DFT results

[r²SCAN] PuGe2 in P6/mmm (remark: not the ground state; doubtful: the cell isn't fully relaxed): magnetic moment per atom = 1.86 μ_B/atom
[DFT-LDA] FeO in P63/mmc, spins 120° spiral: magnetic moment per atom = 0.00 μ_B/atom
[GGA-PBEsol] Mn2V2O7 (manganese(II) pyrovanadate) in C2/c, #15: magnetic moment per atom = 0.91 μ_B/atom
[GGA-PBEsol] elpasolite CrKCs2F6: magnetic moment per atom = 0.30 μ_B/atom